Computed values

hexagonal Ti4HfSiN2 in P-6m2; RPA@r²SCAN; ΔHf: -1.06 eV per atom